We ran PET-MAD on a (101)-oriented BaZn<sub>2</sub>Sb<sub>2</sub> surface [Pnma] and found that its adsorption energy of intact H<sub>2</sub>O from a machine-learned potential, with geometries optimized by the same potential is -1.10 eV.